Calculated properties

The (001) surface of Ca2Pt6Ge [C2/m] was studied in r2SCAN, where its work function φ equals 4.94 eV. Within r2SCAN, the (0001) surface of V2CAs [P63/mmc] is found to have a work function φ of 5.46 eV. A (211) slab of La2AlGe2 [Immm] was studied in r2SCAN+rVV10, where its work function φ equals 3.43 eV. A (021) slab of ZrV2C [Cmmm] was studied in r2SCAN+rVV10, where its work function φ equals 3.96 eV.